Calculated properties

HfZrTi2O8 (Pmm2), point defect In_{Ti} (site 1 of 2), site fraction 1/4 / r²SCAN (remark: doubtful: it includes the strain energy of another functional's geometry) / energy of substitution: 6.88 eV
HfTa2NbC4 (C2/m) / PBEsol / bulk elastic modulus: 314 GPa
InGaAlN3 (Cm), (0 1 0) face, film 14.7 angstroms in thickness / HSE06@PBE / theoretical lowest direct bandgap: 2.370 eV
4H-SiC (P63mc), (10-10) surface, 10.7 Å film, hydrogen-capped / HSE06@PBE / valence band maximum below the vacuum level: 5.59 eV
Hf3TiSe8, neutral Ti-on-Hf antisite in a sheet, 36-atom cell, from the pure elements / PBE / ΔE_f: 0.78 eV
AuCu3-type YIn3, (1 1 1) face, film 10.5 angstroms in thickness / r²SCAN (remark: doubtful) / DOS near E_F (about ±0.2 eV): 0.477 states/eV per atom
SiGeO4 (P2_1) / PBE0@PBE / theoretical lowest direct bandgap: 7.258 eV
Sn5SeTe4 (R-3m), (11-20) face, film 6.6 angstroms in thickness / PBEsol (remark: doubtful) / work function: 4.35 eV
RuGe (Pm-3m) / PET-OMat-S (machine-learned potential) / atomic volume: 14.0 A^3/atom
GeSi5 (Cm), neutral O interstitial, 36-atom cell / HSE06@PBE / theoretical width of the largest electronic gap close to E_F: 0.928 eV / theoretical gap between the highest occupied and lowest unoccupied levels: 0.928 eV
Lu2Al2GeSi (Imm2) / MACE-MPA-0 (machine-learned potential) / atomic volume: 19.8 A^3/atom
Cd3ZnTe4 (Cm), (0 1 0) face, film 11.3 angstroms in thickness / r²SCAN / valence band maximum below the vacuum level: 5.55 eV